DFT results

[HSE06] oxygen vacancy near the a-Al2O3/a-In3GaZn2O8 interface, 3.2 Å deep in the a-Al2O3 layer measured from interface 1, bonded to 3 Al (remark: one site in one model; one charge is only metastable; this method missed its lab check): E(+1/0) − E_V, with E_V of amorphous In3GaZn2O8 = 2.69 eV, E_c − E(+1/0), amorphous In3GaZn2O8 = -0.42 eV, E(+1/0) − E_V, with E_V of amorphous Al2O3 = 2.67 eV, E_c − E(+1/0), amorphous Al2O3 = 2.77 eV
[HSE06] O-vacancy complex with 2 N in place of 2 neighboring O, near the interface between amorphous HfO2 and the amorphous In3GaZn2O8 beneath it, 0.5 Å into the a-In3GaZn2O8 from interface 1 (remark: one site in one model; one charge is only metastable; the glass itself may hold the carrier; this method missed its lab check): E(0/-1) − E_V, with E_V of amorphous In3GaZn2O8 = 2.47 eV, E(0/-2) − E_V, with E_V of amorphous In3GaZn2O8 = 2.30 eV